formula & space group & theory & energy relative to the P43212 structure [meV/atom] \\
\hline
α-cristobalite SiO2 & - & DFT-PBEsol & 0.00 \\
hexagonal-diamond Ge & P63/mmc & PW91 & -126.2 \\